Calculated properties

reaction Ru(tmm)(CO)3* → Ru(CO)3* + tmm* on Ru(10-15) precovered with 8.9 NH per nm², 1.69 nm² cell, tmm: trimethylenemethane
functional: rev-vdW-DF2
remark: this method missed its lab check on clean surfaces' barriers; no saddle, as the path falls straight to the products
energy barrier of the proposed pathway from the adsorbed reactant: 0.03 eV
Ea,app along the proposed path (gas-phase reactant as reference): -1.93 eV

P on Si's site near the interface of nitrided SiO2 on the polar faces of 4H-SiC, Si-face 4H-SiC(0001)/nitrided SiO2 interface 1, 3.3 Å on the 4H-SiC side
functional: r²SCAN
remark: one site in one model; a metastable level in HSE06; the same calculation in HSE06 missed its lab check
E(+1/0) − EV in terms of the 4H-SiC valence band edge: 2.59 eV
E(0/-1) − EV in terms of the 4H-SiC valence band edge: 2.55 eV

(0001)-oriented α-Al2O3 with a hydroxylated surface, 15.3 bridge-bonded OH per nm², reaction O-H* + O-ZrCl3* → (O)2ZrCl2* + HCl (later ligand exchange; following O-H* + ZrCl4 → O-ZrCl3* + HCl; the grafted Zr is bonded to one O and two OH of the surface), periodic surface cell, 1.37 nm²
functional: ωB97M-V//r2SCAN+rVV10
remark: not checked against measurements
reaction energy to the separated products at the best site found: 1.56 eV

MgO in Fm-3m, chromium dopant on a magnesium site (CrMg), charge state 0, 4 unpaired spins, defect concentration 1e20 cm⁻³
functional: r2SCAN + T-matrix and Boltzmann transport
remark: this method missed its lab check; leaves out scattering by the defect's spin or reorientation; may not be converged in the phonon mesh
lattice contribution to thermal conductivity at 300 K including boundary scattering with Lb = 20 nm: 17.3 W/m-K
lattice contribution to thermal conductivity at 300 K including boundary scattering with Lb = 100 nm: 26.4 W/m-K
lattice contribution to thermal conductivity at 300 K including boundary scattering with Lb = 1000 nm: 33.6 W/m-K

a-InGaZnO (In:Ga:Zn = 2:3:1), In atom (neighbours O at 2.04, 2.09, 2.09 and 2.20 Å; H at 2.08 Å; nearest metal In at 3.16 Å; 2.08 Å from the defect) at an O vacancy holding one H (charge 0; as H on metal; the missing O was bonded to 3 In; nearest metals In at 2.0 Å, In at 2.1 Å, Ga at 2.4 Å, In at 2.6 Å and Ga at 3.1 Å)
functional: r²SCAN
remark: not checked against measurements; a learned potential made the glass; it may ionize in a larger cell; this method's Ga and In couplings were 30 to 70% too small in two measured radicals; the isotropic part lacks core polarization; this form is never the stable one in HSE06
isotropic hyperfine parameter a for In-115: 87.2 MHz
¹¹⁵In hyperfine interaction along the principal axis of weakest coupling: 82.8 MHz
¹¹⁵In A-tensor principal value (middle by absolute value): 83.9 MHz
largest-magnitude principal value of the ¹¹⁵In hyperfine tensor: 94.9 MHz

wurtzite GaN, rhodium interstitial (Rh_{i}), net charge -1 e
functional: r²SCAN
remark: such values missed their lab check
initial-state EB(defective) − EB(pristine) for N 1s, averaged over 2 atoms 3.5 Å from the defect center: -0.26 eV

homogeneous gas-phase protolytic reaction between SiH2I2 and (CH3)3CNH2 producing SiHI2NHC(CH3)3 and H2
functional: PW6B95-D3(BJ)//ωB97X-D3(BJ)
ΔH of reaction at 298 K: -62.3 kJ mol⁻¹

[Rh(H2O)6]^3+ + C3H2O4^2- = [Rh(C3H2O4)(H2O)4]^+ + 2 H2O (aqueous), ligand, in any protonation state: malonate
functional: PBE0-D3(BJ)/SMD//B3LYP-D4 with 12 explicit outer waters
remark: the same calculation in ωB97M-V/SMD missed its lab check; the method's mean absolute error on like measurements is 3.3 log units
binding constant expressed as log10 K at 25 °C: 16.1

gas-phase ligand-exchange reaction SnHCl3 + BH3 → SnH2Cl2 + BH2Cl
functional: ωB97X-D3(BJ)
Δ‡S at 298 K and 1 bar (singlet PES, referenced to separated reactants): -146.1 J/(mol K)
ΔZPE‡ (singlet, relative to separated reactants): 12.7 kJ mol⁻¹

a-SiO2 at a surface coverage of 4.1 OH/nm², reaction (O)2AlCl* + H2O → (O)2Al(OH)* + HCl (co-reactant's ligand exchange; following O-H* + AlCl3 → O-AlCl2* + HCl and then O-H* + O-AlCl2* → (O)2AlCl* + HCl; the grafted Al is bonded to two O and one OH of the surface), slab area 1.45 nm² per cell
functional: HSE06-D3(BJ)//r2SCAN+rVV10 with a ωB97M-V cluster correction
remark: not checked against measurements; includes a rearrangement of the surface; one patch of a glass that a learned potential made
initial-state adsorption energy ΔE_ads (negative if energetically favourable): -1.32 eV

Si(110) with adsorbed H covering the rest of the surface, gain peak (mostly the antisymmetric C-H stretch of CH3 bonded to Ga) in the infrared difference spectrum (after less before, reacting groups only, field normal to the surface, 20 cm-1 line width) of the step Ga(CH3)3(g) → Ga(CH3)2* + CH3* (at two bonded surface atoms (bare Si and bare Si)), supercell cross-section 1.3 nm²
functional: r2SCAN+rVV10
remark: the product may have lower forms
ω_harm: 3109 cm^-1

encounter complex for gas-phase conversion of Mo(CH3)3F3 and Al(CH3)3 into Mo(CH3)4F2 and Al(CH3)2F by ligand exchange, in the singlet electronic state
functional: ωB97M-V//ωB97X-D3(BJ)
remark: not checked against measurements
relative enthalpy ΔH at 298 K (isolated reactants taken as zero): -68.7 kJ mol⁻¹

α-quartz GeO2 in P3121, phosphorus–vacancy complex (PGe–VO), charge state -1, C1 symmetry
functional: RPBE at r2SCAN's lattice
minimum P-O bond distance at the defect site: 1.498 Å

gaseous Rh(NH2)2Cl
functional: ωB97X-D3(BJ)
dipole moment μ: 4.66 D

C on NiSi2(111), Si-terminated and precovered with 15.6 Si adatoms/nm², cell cross-section 1.15 nm^2
functional: optB88-vdW//rev-vdW-DF2
remark: the same calculation in rev-vdW-DF2 missed its lab check on clean surfaces; the surface itself rearranges; an adsorbed state may be short-lived
formation energy relative to CH4(g) and H2(g): 2.88 eV
E_ads − E_ads(clean surface), positive if weaker: -0.18 eV

amorphous In-Ga-Zn oxide (In:Ga:Zn = 1:3:2), Ga atom (bonded to 4 O at 1.79 to 1.90 Å), defect-free, quenched sample 8
functional: HSE06 on r2SCAN geometries
remark: such values missed their lab check; a learned potential made the glass
⁷¹Ga quadrupolar coupling constant C_Q: -22.4 MHz

hydroxylated monoclinic HfO2(-111), with 2.3 terminal OH, 2.3 bridging OH and 2.3 H2O per nm², recoil ejection of Hf from the surface, kick along the outward normal to the Hf atom, which has 6 Hf-O bonds to the surface and lies 2.31 Å below the highest atom, 1.31 nm² cell at 0 K, one trajectory after a recoil of 20.85 eV, the departing fragment being the kicked atoms with any ligands that hung on them, less any that have broken away
functional: r2SCAN molecular dynamics
remark: may be off, as the trajectory didn't conserve energy well
kinetic energy of the departing fragment along the surface normal at t = 122.8 fs: 2.43 eV
kinetic energy of the departing fragment along the surface normal at t = 155.8 fs: 1.75 eV
kinetic energy of the departing fragment along the surface normal at t = 194.89 fs: 1.21 eV
kinetic energy of the departing fragment along the surface normal at t = 249.37 fs: 0.76 eV
kinetic energy of the departing fragment along the surface normal at t = 298.88 fs: 1.65 eV
kinetic energy of the departing fragment along the surface normal at t = 346.42 fs: 0.63 eV

the intermediate in the aqueous oxidation of the Si-C bond of Si(OSiH3)(OH)2-CH3 (a cluster model of a low-k organosilicate) by H2O2 with F⁻, 3 further explicit waters, etchant at 1 mol/L, its parts already together, multistep oxidation; at this point: adduct
functional: B3LYP-D4/C-PCM
internuclear distance of the scissile Si–C bond to the leaving group: 1.873 Å

H interstitial in amorphous In-W-O (In:W = 5:1), 165-atom model no. 5
functional: DD-PBE0 + transition-state theory with r2SCAN prefactors
remark: a learned potential made the glass; the activation energy is too high, to judge by measurements on In-Ga-Zn oxides
Ea of defect diffusion in charge state +1, 100–400 °C: 1.02 eV
log₁₀(D₀ / cm² s⁻¹) for charge state +1, 100–400 °C: -1.7

interstitial Na in amorphous GeSe, charge: +1, configurational average over supercells
functional: r2SCAN+rVV10 on r2SCAN geometries
remark: not checked against measurements; a learned potential made the glass
migration barrier over 10 Å from the lowest-energy site: 0.74 eV

pristine palladium (111) substrate, O atom (in C5MoO5; bonded to C; O-C 1.16 Å; one of 3 alike) of reacted Mo(CO)6 (split into C5MoO5 (on Pd) and CO (on Pd)), θ = 0.95 nm⁻²
functional: RPBE ΔSCF on r2SCAN+rVV10 geometries
remark: not checked against measurements; other products may be lower
O 1s XPS chemical shift (work function of the adsorbate-free surface added) from O bound to C in gas-phase molybdenum hexacarbonyl: -3.24 eV

five-coordinate site of α-AlF3(01-12), reaction Al(CH3COO)2* + F* → Al vacancy + AlF(CH3COO)2(g) at a top Al atom (originally bonded to 5 F), 1.92 nm^2 surface supercell
functional: ωB97M-V//r2SCAN+rVV10
remark: not checked against measurements; a state may be metastable
energy required for desorption of the etch product: 6.32 eV

HfSiO4 in I41/amd, palladium dopant on a silicon site (PdSi), best-case growth conditions for incorporation, μ_Pd = -0.08 eV and μ_Si = -7.1 eV with the elemental standard states as zero
functional: r2SCAN with HSE06 band edges
remark: not converged with the cell's size; not checked against measurements
E_f(q = +2, EF = E_VBM): 2.44 eV
E_f(q = +1, EF = E_VBM): 2.83 eV
E_f(q = 0, EF = E_VBM): 4.26 eV
E_f(q = -1, EF = E_VBM): 6.84 eV
E_f(q = -2, EF = E_VBM): 10.68 eV
E_f(q = -3, EF = E_VBM): 15.78 eV

In2O3 (amorphous), In atom (bonded to 4 O; 2.94 Å from the defect) at interstitial H (charge +1; as a hydroxyl; nearest metals In at 2.4 Å, In at 2.7 Å, In at 2.8 Å, In at 2.9 Å and In at 3.7 Å)
functional: r²SCAN
remark: such values missed their lab check, which had only other elements; a learned potential made the glass
¹¹⁵In NMR quadrupolar coupling parameter C_Q: 224 MHz
asymmetry parameter of the nuclear quadrupole interaction: 0.16

Zn0.67Mg0.33O in the layered hexagonal phase constrained to stay flat, with S replacing 2.08% of the anions, σ = 0, single SQS configuration, Zn32Mg16O47S
functional: HSE06 on r2SCAN+rVV10 geometries
remark: this method missed its lab check
theoretical Eg (counting any defect levels): 3.1 eV

amorphous phase of LaAlO3, reaction Al-O + H2S → Al-SH + H-O of one molecule with one Al-O bond, clean amorphous host at a representative Al–O bond (1.76 Å), attacked Al environment 4 O, leaving O environment 2 Al + 1 La at 120° and 134° to the bond
functional: r2SCAN+rVV10
remark: a learned potential made the glass
QTAIM charge of the attacked Al center: 2.46 e
q_Bader(leaving O): -1.63 e

monoclinic (P21/c) Hf0.5Zr0.5O2 with Al on 6.25% of cation sites and F on 3.12% of anion sites, σ = 0, single SQS configuration, Hf15Zr15Al2O62F2
functional: LDA
remark: not checked against measurements
pseudocubic lattice parameter, shortest axis: 5.059 Å
intermediate axis length of the pseudocubic unit cell: 5.117 Å
longest cell edge in the pseudocubic setting: 5.248 Å

amorphous indium zinc oxide with an atomic In:Zn ratio of 1:1, O atom (neighbours Zn at 1.95 Å (which has 4 O), In at 2.07 Å (5 O), In at 2.13 Å (5 O); 3.56 Å from the defect) at an O vacancy (charge 0; the missing O was bonded to 1 In and 3 Zn; nearest metals In at 1.5 Å, Zn at 1.9 Å, Zn at 2.2 Å, Zn at 2.9 Å and Zn at 3.3 Å), 1 eV broadening applied, energy calibrant: measured ZnO peak
functional: r2SCAN with half a core hole
remark: such values missed their lab check; a learned potential made the glass
O K-edge absorption threshold (taken at a cross-section of 0.25 Mb): 530.80 eV
O K-edge XAS centroid (528–548 eV): 538.52 eV
position of the 1st of 3 absorption peaks at the O K edge: 533.6 eV
energy of the 2nd of 3 peaks in the O K-edge XANES: 537.3 eV
O K-edge XAS peak energy E_peak (3rd of 3): 546.3 eV

product complex of the gas-phase protolysis MoO2(acac)2 + HI → MoO2(acac)I + Hacac, singlet; Hacac: acetylacetone (enol), acac: acetylacetonate
functional: ωB97X-D3(BJ)
Mo-O bond length (bond that breaks during the reaction): 2.40 Å
Mayer bond order of the reaction's scissile Mo–O bond: 0.17
H-I bond length (bond that breaks during the reaction): 4.09 Å
Mayer bond order of the reaction's scissile H–I bond: 0.00
d(Mo–I) for the bond formed by the reaction: 2.68 Å
Mayer bond order of the Mo–I bond formed in the reaction: 1.06

HfZrO4 in P21, scandium dopant on a zirconium site (ScZr), alloy with an ordered atomic arrangement
functional: HSE06
remark: not checked against measurements
highest stable charge state: 1 e
lower limit of the stable charge states: -1 e

amorphous gallium zinc oxide with an atomic Ga:Zn ratio of 2:1, O atom (bonded to 3 Ga; 3.63 Å from the defect) at interstitial H (charge -1; as H on metal; nearest metals Ga at 1.5 Å, Zn at 2.4 Å, Ga at 2.5 Å, Ga at 2.9 Å and Ga at 3.3 Å)
functional: LAK on r2SCAN geometries
remark: such values missed their lab check; a learned potential made the glass; usually not the lowest form at this charge
electric quadrupole coupling constant C_Q of the O-17 nucleus: 4.74 MHz

Ti3SiC2 in P63/mmc, Ga migration by the interstitial mechanism
functional: optB86b-vdW on r2SCAN geometries
remark: not checked against measurements
Em in the (001) plane: 0.25 eV
upper limit on the migration energy for diffusion in all three dimensions: 8.47 eV
solution energy at the highest saddle point, relative to bulk Ga: 1.51 eV